DFT results

At the r2SCAN+rVV10 level, a surface N atom (bonded to 2 Si, and to Zn of the adsorbate; level with the adsorbate-free surface's top heavy atom; one of 2 alike) beside intact adsorbed ZnEt2 on pristine (10-10) facet of β-phase Si3N4 (surface coverage 0.76 nm⁻²) (remark: at best metastable, as a reacted form is lower) shows a shortest N–Si bond length of 1.64 Å, a longest N-Si bond distance of 1.65 Å and a substrate–adsorbate bond distance d(N–Zn) of 2.16 Å.